## (2×2)-O/Ru(0001) (0.25 ML, hcp hollow), surface Ru atom (bonded to O and 9 Ru, and to C of the adsorbate; 1.0 Å below the adsorbate-free surface's top heavy atom; one of 2 alike) beside intact adsorbed RuCpEt(CO)2, coverage 0.99 per nm²
RPBE ΔSCF on r²SCAN+rVV10 geometries results
remark: its lab check passed, but had no case like this; at best metastable, as a reacted form is lower
Ru 3d5/2 binding energy (referenced to the Fermi level, calibrated to one measured line): 280.13 eV
Ru 3d5/2 core-level shift with respect to the substrate line: 0.14 eV